Al replacing Co at the coincident-site interface formed by Si-terminated CoSi<sub>2</sub>(111) and Si-terminated 3C-SiC(111), one solute atom per 1.10 nm², matched at 9:13 surface cells, rotated by 13.9°, SiC strained by 1.5% and 1.5% / r²SCAN (remark: not checked against measurements; an idealized interface, with no sites tried inside the SiC) / fracture-surface segregation energy of a substitutional solute relative to bulk CoSi<sub>2</sub>, solute on the CoSi<sub>2</sub> side (negative if bound) -1.95 eV